Computed values

Q: What does transition-state theory with Eckart tunneling on r2SCAN-D4//ωB97X-D3(BJ) (ωB97X-V for some structures) give for the gas-phase protolysis RuO(NH2)2F2 + NH3 → RuO(NH2)3F + HF (remark: the same calculation in ωB97M-V missed its lab check on rates)?
A: The log10 k at 100 °C (high-pressure limit, k in cm³ molecule⁻¹ s⁻¹) is -16.6, the log10 k at 200 °C (high-pressure limit, k in cm³ molecule⁻¹ s⁻¹) is -16.0, the log10 k at 300 °C (high-pressure limit, k in cm³ molecule⁻¹ s⁻¹) is -15.6 and the log10 k at 400 °C (high-pressure limit, k in cm³ molecule⁻¹ s⁻¹) is -15.3.

Q: What does transition-state theory with Eckart tunneling on PBE0-D3(BJ)//ωB97X-D3(BJ) give for the gas-phase protolysis Zr(N(CH3)2)4 + CH3OH → Zr(N(CH3)2)3(CH3O) + HN(CH3)2 (remark: the same calculation in ωB97M-V missed its lab check on rates; overstated, as the saddle lies below the reactants)?
A: The log10 k at 100 °C (high-pressure limit, k in cm³ molecule⁻¹ s⁻¹) is -10.0, the log10 k at 200 °C (high-pressure limit, k in cm³ molecule⁻¹ s⁻¹) is -11.0, the log10 k at 300 °C (high-pressure limit, k in cm³ molecule⁻¹ s⁻¹) is -11.6 and the log10 k at 400 °C (high-pressure limit, k in cm³ molecule⁻¹ s⁻¹) is -12.0.

Task: estimate the transition-state theory with Eckart tunneling on ωB97M-V//ωB97X-D3(BJ) result for the gas-phase addition MoO2Br2 + SiH3N(CH3)2 → MoO(N(CH3)2)(SiH3O)Br2 (remark: not checked against measurements; may be far slower at low pressure).
Answer: log10 k at 100 °C (high-pressure limit, k in cm³ molecule⁻¹ s⁻¹) -19.6, log10 k at 200 °C (high-pressure limit, k in cm³ molecule⁻¹ s⁻¹) -19.0, log10 k at 300 °C (high-pressure limit, k in cm³ molecule⁻¹ s⁻¹) -18.5 and log10 k at 400 °C (high-pressure limit, k in cm³ molecule⁻¹ s⁻¹) -18.2

Q: What does transition-state theory with Eckart tunneling on PBE0-D3(BJ)//ωB97X-D3(BJ) give for the gas-phase ligand exchange SiHCl3 + Ga(CH3)3 → SiCl3CH3 + GaH(CH3)2 (remark: not checked against measurements)?
A: The log10 k at 100 °C (high-pressure limit, k in cm³ molecule⁻¹ s⁻¹) is -27.3, the log10 k at 200 °C (high-pressure limit, k in cm³ molecule⁻¹ s⁻¹) is -24.8, the log10 k at 300 °C (high-pressure limit, k in cm³ molecule⁻¹ s⁻¹) is -23.1 and the log10 k at 400 °C (high-pressure limit, k in cm³ molecule⁻¹ s⁻¹) is -21.9.

Task: estimate the transition-state theory with Eckart tunneling on ωB97M-V//ωB97X-D3(BJ) result for IrH(CO)3 + CH4 → IrH2(CH3)(CO)3 (gas phase, oxidative addition) (remark: this method missed its lab check on rates; may be far slower at low pressure).
Answer: log10 k at 100 °C (high-pressure limit, k in cm³ molecule⁻¹ s⁻¹) -25.8, log10 k at 200 °C (high-pressure limit, k in cm³ molecule⁻¹ s⁻¹) -23.1, log10 k at 300 °C (high-pressure limit, k in cm³ molecule⁻¹ s⁻¹) -21.3 and log10 k at 400 °C (high-pressure limit, k in cm³ molecule⁻¹ s⁻¹) -20.0

Q: What does transition-state theory with Eckart tunneling on ωB97M-V//ωB97X-D3(BJ) give for the homogeneous gas reaction in which NbI5 and TiCl4 swap ligands to yield NbClI4 and TiCl3I (remark: not checked against measurements; overstated, as the saddle lies below the reactants)?
A: The log10 k at 100 °C (high-pressure limit, k in cm³ molecule⁻¹ s⁻¹) is -15.4, the log10 k at 200 °C (high-pressure limit, k in cm³ molecule⁻¹ s⁻¹) is -15.5, the log10 k at 300 °C (high-pressure limit, k in cm³ molecule⁻¹ s⁻¹) is -15.5 and the log10 k at 400 °C (high-pressure limit, k in cm³ molecule⁻¹ s⁻¹) is -15.5.

Q: What does transition-state theory with Eckart tunneling on r2SCAN-D4//ωB97X-D3(BJ) give for the homogeneous gas reaction in which ReF6 and SiH2I2 swap ligands to yield ReF5I and SiH2FI (remark: not checked against measurements; strong spin-orbit coupling is left out)?
A: The log10 k at 100 °C (high-pressure limit, k in cm³ molecule⁻¹ s⁻¹) is -29.1, the log10 k at 200 °C (high-pressure limit, k in cm³ molecule⁻¹ s⁻¹) is -26.2, the log10 k at 300 °C (high-pressure limit, k in cm³ molecule⁻¹ s⁻¹) is -24.3 and the log10 k at 400 °C (high-pressure limit, k in cm³ molecule⁻¹ s⁻¹) is -22.9.

Task: estimate the transition-state theory with Eckart tunneling on PW6B95-D3(BJ)//ωB97X-D3(BJ) result for the vapor-phase conversion of RuF5 to Ru(N(CH3)2)F4 by protonolysis with HN(CH3)2 (byproduct HF) (remark: the same calculation in ωB97M-V missed its lab check on rates; in ωB97M-V at 300 °C it's limited by collisions, so only an upper bound; needs a change of spin, so may be far slower; overstated, as the saddle lies below the reactants).
Answer: base-10 logarithm of the bimolecular rate constant in cm³/(molecule·s) at 100 °C for the quartet pathway in the high-pressure limit -9.4, base-10 logarithm of the bimolecular rate constant in cm³/(molecule·s) at 200 °C for the quartet pathway in the high-pressure limit -9.4, base-10 logarithm of the bimolecular rate constant in cm³/(molecule·s) at 300 °C for the quartet pathway in the high-pressure limit -9.3 and base-10 logarithm of the bimolecular rate constant in cm³/(molecule·s) at 400 °C for the quartet pathway in the high-pressure limit -9.3